DFT results

Task: estimate the r2SCAN molecular dynamics result for a PKA on the N sublattice of BN (space group F-43m) (PKA bonded to 4 B, 184-atom supercell, 0 K, recoil along [0.32 -0.48 1], 26° from the direction to a bonded neighbor, impact parameter 0.6 Å relative to the N atom 4.4 Å ahead).
Answer: farthest excursion of the struck atom (after a recoil of 51.4 eV) 3.25 Å, farthest excursion of the struck atom (after a recoil of 56.3 eV) 3.43 Å and farthest excursion of the struck atom (after a recoil of 61.6 eV) 3.75 Å

Task: estimate the r2SCAN molecular dynamics result for a PKA on the O sublattice of ZnGaInO4 (layered, Ga/Zn-ordered structure, axes b < a < c, bonded to 3 In and 1 Zn, 182-atom cell at 0 K, kicked along [0.04 1 0.49], 31° from pointing at a bonded neighbour, on a line that passes 1.1 Å from the O atom 2.6 Å ahead) (remark: may be off, as a trajectory didn't conserve energy well).
Answer: farthest excursion of the struck atom (after a recoil of 18.8 eV) 2.96 Å and farthest excursion of the struck atom (after a recoil of 20.6 eV) 3.94 Å

Task: estimate the r2SCAN molecular dynamics result for a recoiling Al atom in AlF3 (α-AlF3 structure, bonded to 6 F, 176-atom cell at 0 K, kicked about 3° off [0001], 52° from pointing at a bonded neighbour, on a line that passes 1.4 Å from the F atom 1.1 Å ahead).
Answer: farthest excursion of the struck atom (after a recoil of 8.29 eV) 1.29 Å, farthest excursion of the struck atom (after a recoil of 9.09 eV) 1.96 Å, farthest excursion of the struck atom (after a recoil of 9.95 eV) 2.23 Å and farthest excursion of the struck atom (after a recoil of 11.9 eV) 2.43 Å

Task: estimate the r2SCAN molecular dynamics result for a PKA on the As sublattice of AlAs (space group F-43m) (144-atom simulation box at 0 K, 4 bonded Al neighbours, knock-on along [-0.2 -1 -0.57] at 29° to the direction towards one of them, Al atom 2.1 Å forward along the recoil axis and 1.2 Å off it).
Answer: farthest excursion of the struck atom (after a recoil of 6.91 eV) 1.43 Å, farthest excursion of the struck atom (after a recoil of 8.29 eV) 1.66 Å, farthest excursion of the struck atom (after a recoil of 9.95 eV) 1.96 Å, farthest excursion of the struck atom (after a recoil of 11.9 eV) 2.40 Å, farthest excursion of the struck atom (after a recoil of 14.3 eV) 3.11 Å and farthest excursion of the struck atom (after a recoil of 17.2 eV) 3.52 Å

Q: What does r2SCAN molecular dynamics give for a recoiling Al atom in Al2O3 (corundum structure, bonded to 6 O, 190-atom cell at 0 K, kicked about 3° off [000-1], 61° from pointing at a bonded neighbour, on a line that passes 0.2 Å from the Al atom 3.8 Å ahead)?
A: The farthest excursion of the struck atom (after a recoil of 14.3 eV) is 2.29 Å, the farthest excursion of the struck atom (after a recoil of 15.7 eV) is 2.34 Å, the farthest excursion of the struck atom (after a recoil of 17.2 eV) is 2.38 Å, the farthest excursion of the struck atom (after a recoil of 20.6 eV) is 2.47 Å, the farthest excursion of the struck atom (after a recoil of 24.8 eV) is 2.57 Å and the farthest excursion of the struck atom (after a recoil of 29.7 eV) is 2.67 Å.

Q: What does r2SCAN molecular dynamics give for a recoiling C atom in SiC (space group P63mc) (4H polytype, on one of the polytype's inequivalent sites, bonded to 4 Si, 192-atom cell at 0 K, kicked along [0.45 0.55 -1 0.12], 26° from pointing at a bonded neighbour, on a line that passes 0.8 Å from the C atom 3.0 Å ahead)?
A: The farthest excursion of the struck atom (after a recoil of 11.9 eV) is 0.97 Å, the farthest excursion of the struck atom (after a recoil of 17.2 eV) is 1.48 Å, the farthest excursion of the struck atom (after a recoil of 20.6 eV) is 2.11 Å, the farthest excursion of the struck atom (after a recoil of 24.8 eV) is 2.83 Å, the farthest excursion of the struck atom (after a recoil of 29.7 eV) is 3.22 Å and the farthest excursion of the struck atom (after a recoil of 35.7 eV) is 3.66 Å.